Computed values

Within DFT-LDA, a 5-layer stack of WSe2 in AbA CaC AbA BcB CbC stacking (sites lettered from the bottom, anions in capitals) (remark: not checked against measurements) is found to have an a (fixed at the monolayer value) of 3.252 Å, an out-of-plane potential difference (top minus bottom, in vacuum) of -64.5 mV and an out-of-plane 2D polarization (positive upward) of -0.571 pC/m.

1L α-In₂Se₃ (relaxed from a polar start, fourfold metal below and sixfold above) was studied in r2SCAN+rVV10 (remark: another form is lower than the polar one), where its unit cell length a equals 4.031 Å.

3-layer WS₂ with AbA BcB CaC stacking (sites lettered from the bottom, anions in capitals) was studied in rev-vdW-DF2 (remark: not checked against measurements), where its a (fixed at the monolayer value) equals 3.170 Å, its binding energy per pair of adjacent layers equals 22.44 meV/Å², its out-of-plane potential difference (top minus bottom, in vacuum) equals -122.2 mV and its out-of-plane 2D polarization (positive upward) equals -1.082 pC/m.

Within r2SCAN+rVV10, an 8-layer stack of BN in Ab Bc Ca Ab Bc Ca Ab Bc stacking (sites lettered from the bottom, anions in capitals) is found to have an a (fixed at the monolayer value) of 2.498 Å, an out-of-plane potential difference (top minus bottom, in vacuum) of 866.2 mV and an out-of-plane 2D polarization (positive upward) of 7.669 pC/m.

a 5-layer stack of MoS2 in AbA BcB AbA BcB CbC stacking (sites lettered from the bottom, anions in capitals) was studied in optB86b-vdW (remark: not checked against measurements), where its a (fixed at the monolayer value) equals 3.161 Å, its binding energy per pair of adjacent layers equals 25.26 meV/Å², its out-of-plane potential difference (top minus bottom, in vacuum) equals -59.5 mV and its out-of-plane 2D polarization (positive upward) equals -0.527 pC/m.

Within optB86b-vdW, 3L MoSe₂ (AbA/BcB/AbA) (sites lettered from the bottom, anions in capitals) (remark: not checked against measurements) is found to have an a (fixed at the monolayer value) of 3.291 Å, a binding energy per pair of adjacent layers of 24.95 meV/Å², an out-of-plane potential difference (top minus bottom, in vacuum) of 0.0 mV and an out-of-plane 2D polarization (positive upward) of 0.000 pC/m.

Within optB86b-vdW, a stack of MoS2, MoS2 and WS2 (bottom to top) in AbA BcB CbC stacking (sites lettered from the bottom, anions in capitals, strained to a common lattice) (remark: not checked against measurements) is found to have a unit cell length a of 3.164 Å, a binding energy per pair of adjacent layers of 25.27 meV/Å², an out-of-plane potential difference (top minus bottom, in vacuum) of -25.4 mV and an out-of-plane 2D polarization (positive upward) of -0.225 pC/m.

trilayer MoSe₂–WSe₂–MoSe₂ stacked AbA–BcB–CaC from the bottom up (sites lettered from the bottom, anions in capitals, strained to a common lattice) was studied in r2SCAN+rVV10 (remark: not checked against measurements), where its unit cell length a equals 3.303 Å, its biaxial strain in the MoSe₂ layer equals 0.01 %, its biaxial strain in the WSe₂ layer equals -0.02 %, its binding energy per pair of adjacent layers equals 21.53 meV/Å², its out-of-plane potential difference (top minus bottom, in vacuum) equals -96.2 mV and its out-of-plane 2D polarization (positive upward) equals -0.852 pC/m.